Computed values

[r2SCAN] Co7 Ga16 Sc1 (space group P1): theoretical band gap = 0.0 eV